Compound & Symmetry & System & Method & Remark & Result \\
\hline
shorted metal-ferroelectric-metal structure of Pca2_1 Hf$_{0.5}$Zr$_{0.5}$O$_{2}$(001) with Mo(110) as top and bottom electrodes & - & 8 cation planes thick, ordered alloy, bcc Mo strained to fit the film, single domain, polarization counted from cubic fluorite, with Ge in place of all the outermost cations at its top interface, polarized away from the top interface & RPBE on r2SCAN+rVV10 geometries & not checked against measurements; an interface reacted; the film became distorted at an interface & normal component of the electric field within the film (negative if directed against the polarisation) -6.5 MV/cm \\
MgZn3Se4 & P-43m & Re on Zn's site, an ordered alloy & r2SCAN with HSE06 band edges & such peaks were too low in GaN & PL peak position for radiative electron capture by the +2 charge state 1.59 eV \\
amorphous In-Zn-O with In:Zn = 1:3 & - & O atom (bonded to 3 Zn; 3.11 Å from the defect) at an O vacancy (charge +2; the missing O was bonded to 2 In and 1 Zn; nearest metals In at 2.4 Å, In at 2.4 Å, Zn at 2.7 Å, Zn at 3.0 Å and Zn at 3.4 Å) & HSE06 on r2SCAN geometries & such values missed their lab check; a learned potential made the glass & nuclear quadrupole coupling constant C_Q of ¹⁷O 4.90 MHz \\
gas-phase addition Ir(Me-amd)(CO)$_{2}$ + CH$_{3}$CH$_{2}$I = Ir(Me-amd)(C$_{2}$H$_{5}$)I(CO)$_{2}$ & - & Me-amd: N,N'-dimethylacetamidinate & ωB97X-D3(BJ) & the path may end in a higher isomer of the product & product C-I distance for the bond that was broken 4.83 Å; Mayer bond order (MBO) of the cleaved C–I bond in the product 0.14; d(Ir–C) of the new bond in the product 2.11 Å; MBO of the newly formed Ir–C bond in the product 0.82; d(Ir–I) of the new bond in the product 2.73 Å; MBO of the newly formed Ir–I bond in the product 0.65 \\
amorphous multicomponent oxide with In, Ga and Zn cations in a mole ratio of 2:1:1 & - & Ga atom (bonded to 5 O; 3.35 Å from the defect) at an O vacancy with one H 2.6 Å away (charge -1; as H on metal; the missing O was bonded to 3 In; the metals nearest to the vacant site are In at 1.7 Å, In at 1.8 Å, In at 2.3 Å, In at 3.1 Å and Ga at 3.4 Å) & HSE06 on r2SCAN geometries & such values missed their lab check; a learned potential made the glass; it may ionize in a larger cell; metals trap two of the electrons, and in HSE06 such forms are almost never as stable as charge +1; the sign means little, as η is near 1 & nuclear quadrupole coupling constant C_Q of ⁷¹Ga 17.8 MHz \\
Ti2AlN & P63/mmc & Sb migration by the vacancy mechanism, on Al's site, paired with a vacancy of Al & r²SCAN & not checked against measurements & vacancy–solute binding energy, positive for attraction 0.43 eV \\
AlH(CH$_{3}$)_ad on the NiAl(110) facet terminated by both Al and Ni and already bearing PF$_{3}$ at a surface density of 3.2 nm⁻² & - & in-plane cell area 0.94 nm² & rev-vdW-DF2 & this method missed its lab check on clean surfaces & ΔE$_{f}$ vs. Al(s) and CH$_{4}$(g) -0.65 eV; weakening of adsorption relative to the clean surface (positive if weaker) -0.16 eV \\
MgZn7Se8 & F-43m & interstitial Cr, an ordered alloy & r2SCAN with HSE06 band edges & a lower state may be missing; a further charge may be stable & upper limit of the stable charge-state range 2 e; lowest stable charge state 0.00 e \\
O vacancy near the HfO$_{2}$-on-Ge(001) interface after H addition to the defect & - & in amorphous HfO$_{2}$, 0.4 Å from interface 1, where the upper (001) face of Ge meets HfO$_{2}$ & HSE06 & one site in one model; shallow levels aren't counted; the passivant doesn't stay bonded at the defect; includes a wider rearrangement of the stack & stable defect charge at E$_{F}$ − E$_{V}$ = 0, with E$_{V}$ that of Ge 3 e; equilibrium charge state at E$_{F}$ = E$_{C}$ in Ge 1 e \\
a regular Ge-Ge bond near the interface of nitrided GeO2 on Ge(001) & - & 1.1 Å into the Ge from interface 2, total charge 0, reaction: among the atoms of Ge-Ge + NH3, a step that breaks Ge-N, Ge-Ge and N-H and forms Ge-H, Ge-H, Ge-O and Ge-N & r²SCAN & one path at one site in one model; a more direct path may be much lower; an end point may not be fully relaxed; more than one step, with one saddle converged; the path dips below its start; only H's modes are counted; not checked against measurements & vibrational zero-point term in the forward activation barrier for ¹H -0.204 eV; zero-point energy correction to the forward activation energy, with deuterium -0.144 eV; ZPE(transition state) − ZPE(final state) for hydrogen -0.057 eV; ZPE(transition state) − ZPE(final state) for deuterium -0.040 eV; zero-point energy correction to the reaction energy, with hydrogen -0.147 eV; ΔZPE of reaction for D -0.104 eV \\
amorphous InGaZnO4 with 6.9 OH per nm² & - & Ga atom (bonded to 3 N, and to O of the surface) of intact adsorbed Ga(NMe2)3, coverage 0.86 per nm² & HSE06 ΔSCF on r2SCAN+rVV10 geometries & not checked against measurements; one small patch, and a learned potential made the glass; the surface is metastable, as it has a lower form; a bond of the surface opens & core-level Ga 2p3/2 binding-energy shift (relative to Ga bonded to 3 N in gaseous Ga(NMe2)3) -0.64 eV \\
CH$_{3}$OH* → CH$_{3}$O* + H* on Ir(111) precovered with 7.8 CO/nm² & - & in-plane cell area 1.03 nm² & optB88-vdW//rev-vdW-DF2 & not checked against measurements; the layer rearranges into a higher form than its reference, and a lower one may exist & reaction energy with each species adsorbed separately 0.20 eV \\